{"compound": "amorphous SiO2 with 4.1 OH per nm²", "system": "reaction O-H* + MoO2Cl2 → O-MoO2Cl* + HCl at a full inhibitor layer of acetic acid (bound by AcOH + OH* → C2H3O2* + H2O; 3.4 per nm²), less one molecule per cell,, 1.45 nm² cell", "method": "ωB97M-V//r2SCAN+rVV10", "remark": "not checked against measurements; an unconfirmed saddle; one patch of a glass that a learned potential made; the slab has a lower form", "ETS relative to the separated reactants [eV]": 0.00, "activation energy from the adsorbed state [eV]": 0.86}